An O atom (bonded to 2 In, 1 Ga and 1 Zn; 3.18 Å from the defect) at an O vacancy (charge +2; the missing O was bonded to 1 In, 1 Ga and 1 Zn; nearest metals In at 2.1 Å, Ga at 2.3 Å, Zn at 2.4 Å, In at 3.0 Å and In at 3.4 Å) in am-InGaZnO4 was studied in DFT-r2SCAN (remark: not checked against measurements; a learned potential made the glass; without the cell's charged background, about 0.2 eV higher per unit of positive charge; with the core hole its sign may differ), where its initial-state O 1s binding-energy shift (relative to its element's mean in the defect-free film) equals 0.87 eV and its initial-state O 1s binding-energy shift (relative to the same atom without the defect) equals 0.32 eV.
An O atom (of a hydroxyl; neighbours Zn at 2.02 Å (which has 4 O), In at 2.30 Å (5 O), In at 2.55 Å (6 O); H at 0.975 Å; 0.97 Å from the defect) at interstitial H (charge -1; as a hydroxyl; nearest metals Zn at 2.6 Å, In at 2.6 Å, Zn at 3.0 Å, In at 3.0 Å and In at 3.2 Å) in amorphous In-Ga-Zn oxide (In:Ga:Zn = 5:1:3) was studied in DFT-r2SCAN (remark: not checked against measurements; a learned potential made the glass; it may ionize in a larger cell; metals trap two of the electrons, and in HSE06 such forms are almost never as stable as charge +1; includes a lasting rearrangement of the glass; without the cell's charged background, about 0.2 eV higher per unit of positive charge; with the core hole its sign may differ), where its initial-state O 1s binding-energy shift (relative to its element's mean in the defect-free film) equals 0.11 eV and its initial-state O 1s binding-energy shift (relative to the same atom without the defect) equals -0.09 eV.